First-principles data

When CH3 adsorbed on α-quartz SiO2(0001) with 9.7 geminal silanols per nm² (coverage 0.70 per nm², intact) is calculated with HSE06-D3//r2SCAN+rVV10 (remark: the same calculation in r2SCAN+rVV10 missed its lab check), the adsorption energy (negative if bound) is -0.18 eV.